Calculated properties

## Cl6 Cs2 Fe1 Li1, (110)-oriented film, about 14 Å thick, with F for the outermost Cl
GGA-PBEsol results
calculated band gap: 0.59 eV

## YIrGa in Pnma, (001) surface, 7.7 Å film
SCAN+rVV10 results
calculated band gap: 0.00 eV